First-principles data

RPBE on rescaled r²SCAN geometries run on elemental ruthenium in P6_3/mmc, no. 194, interstitial-interstitial B–N complex, 96-site supercell, 3.53 Å apart, sharing 1 host neighbour, B beside 6 Ru, N beside 6 Ru (remark: not checked against measurements; may not be converged with the cell's size) finished: binding energy (positive if they attract) = -0.060 eV
RPBE//r²SCAN+rVV10 run on F-covered amorphous SiO2 (4.1 F atoms/nm²), etch step (*O)SiF3 + Cl2(g) → *OCl + SiClF3(g) (Cl2 breaking the last Si-O back bond; once the site has reacted with 1 HF), at a site where one Si atom starts bonded to F at 1.56, F at 1.56, F at 1.57, O at 1.60 Å, 1.45 nm² cell (remark: not checked against measurements; one patch of a glass that a learned potential made; one site of one small amorphous model; the surface is metastable, as it has a lower form) finished: adsorption energy before reaction (negative if bound) = 0.12 eV, reaction energy (from the separated reactants to the separated products) = 1.09 eV, reaction energy (from the separated reactants to the separated products, at the best site found) = 1.13 eV, reaction energy (from the separated reactants to the adsorbed products, before desorption) = 1.29 eV, desorption energy of the gaseous product = -0.20 eV